First-principles data

With transition-state theory with Eckart tunneling on PW6B95-D3(BJ)//ωB97X-D3(BJ) (ωB97X-V for some structures), we obtain for the gas-phase conversion of MoCl4 to Mo(SiHCl2)Cl3 via silylation by SiH2Cl2 with release of HCl (remark: not checked against measurements) a log10 of the rate constant in cm³ molecule⁻¹ s⁻¹ (100 °C, high-pressure limit) of -33.2, a log10 of the rate constant in cm³ molecule⁻¹ s⁻¹ (200 °C, high-pressure limit) of -29.2, a log10 of the rate constant in cm³ molecule⁻¹ s⁻¹ (300 °C, high-pressure limit) of -26.5 and a log10 of the rate constant in cm³ molecule⁻¹ s⁻¹ (400 °C, high-pressure limit) of -24.6.